Calculated properties

non-crystalline In-Ga oxide of metal composition In:Ga = 2:1, In atom (bonded to 6 O; 3.32 Å from the defect) at an O vacancy holding one H (charge +1; as H on metal; the missing O was bonded to 1 In and 2 Ga; nearest metals Ga at 2.1 Å, Ga at 2.5 Å, In at 3.1 Å, Ga at 3.2 Å and Ga at 3.6 Å) by DFT-r2SCAN (remark: not checked against measurements; a learned potential made the glass; without the cell's charged background, about 0.2 eV higher per unit of positive charge; with the core hole its sign may differ) -> In 1s BE shift (initial state only) vs. mean In BE of the defect-free film 0.41 eV, initial-state contribution to the In 1s binding energy shift, referenced to the same atom with no defect present 0.28 eV
a-SiO₂ slab with 4.1 surface OH per nm², reaction [C8H11O2Si]* + Ru(tmm)(CO)3 → [C8H11O2Si]Ru(tmm)(CO)2* + CO (Ru(tmm)(CO)3 = tricarbonyl(trimethylenemethane)ruthenium) at a full inhibitor layer of trimethoxy(phenyl)silane (bound by SiPh(OMe)3 + H* → SiC8H11O2* + CH4O; 2.1 per nm²), less one molecule per cell,, A = 1.45 nm² per cell by ωB97M-V//r2SCAN+rVV10 (remark: not checked against measurements; an unconfirmed saddle; one patch of a glass that a learned potential made; the reference layer relaxed to a lower form; the slab has a lower form) -> transition-state energy relative to the separated reactants 1.48 eV, surface reaction barrier starting from the adsorbed state 2.31 eV
the reaction OH* → H* + O* on Mo(110) precovered with 10.7 O per nm², 1.12 nm² cell by harmonic transition-state theory on optB88-vdW//rev-vdW-DF2 (remark: the same calculation in rev-vdW-DF2 missed its lab check on clean surfaces' barriers; the layer rearranges into a lower form than its reference; the layer has a lower arrangement that the search missed) -> log10 of the reverse rate coefficient in s⁻¹ per surface site at 300 °C, for unit coverages of the reacting species -1.8
a-InGaZnO₄ cooled at a rate of 270 × 10¹² K/s, O atom (bonded to 1 In, 1 Ga and 1 Zn; 4.00 Å from the defect) at interstitial H (charge -1; as a hydroxyl; nearest metals Zn at 2.5 Å, In at 2.7 Å, Ga at 2.9 Å, In at 3.0 Å and In at 3.0 Å) by DFT-r2SCAN (remark: not checked against measurements; a learned potential made the glass; it may ionize in a larger cell; metals trap two of the electrons, and in HSE06 such forms are almost never as stable as charge +1; without the cell's charged background, about 0.2 eV higher per unit of positive charge; with the core hole its sign may differ) -> O 1s BE shift (initial state only) vs. mean O BE of the defect-free film -0.09 eV, initial-state contribution to the O 1s binding energy shift, referenced to the same atom with no defect present 0.01 eV